- low-density a-InGaZnO4 (ρ = 5.53 g/cm³), O atom (neighbours Ga at 1.82 Å (which has 4 O), In at 2.05 Å (5 O), In at 2.25 Å (4 O); 3.21 Å from the defect) at an O vacancy holding one H (charge -1; as H on metal; the missing O was bonded to 2 In and 1 Ga; nearest metals In at 1.9 Å, Ga at 1.9 Å, In at 2.1 Å, Zn at 3.9 Å and Zn at 3.9 Å): LAK on r2SCAN geometries (remark: such values missed their lab check; a learned potential made the glass; metals trap two of the electrons, and in HSE06 such forms are almost never as stable as charge +1) ¹⁷O NMR quadrupolar coupling parameter C_Q 3.59 MHz, asymmetry ηQ of the quadrupole coupling tensor 0.29